First-principles data

SnZr2C MAX phase
functional: r²SCAN
density of states N(E) averaged over approximately EF ± 0.2 eV: 0.377 states/eV per atom

tetragonal Ni3Ta, -1.2% equibiaxial strain in (001)
functional: r²SCAN
remark: without LO-TO splitting
highest optical phonon frequency at Γ: 265 cm-1